Calculated properties

Task: estimate the r2SCAN+U+rVV10 result for LiNi3Cl8 (C2/m).
Answer: saturation magnetisation μ_0M_s 0.25 T and P(E_F) 100 %